Calculated properties

MnSnSe3 (R3), -2% uniaxial strain along [0001]
functional: r2SCAN
density of states within about 0.2 eV of the Fermi energy: 0.432 states/eV per atom
spin polarization near the Fermi level: 38.06 %
maximum local spin moment: 4.211 Bohr magnetons

hexagonal VReSe₄ (P6̄m2)
functional: rev-vdW-DF2
density of states within about 0.2 eV of the Fermi energy: 0.763 states/eV per atom
spin polarization near the Fermi level: -7.40 %
maximum local spin moment: 0.545 Bohr magnetons